Compound & Symmetry & Functional & Bulk modulus [GPa] \\
\hline
cubic LiHfRhSi & F-43m, #216 & PET-OMAD-S (machine-learned potential) & 153 \\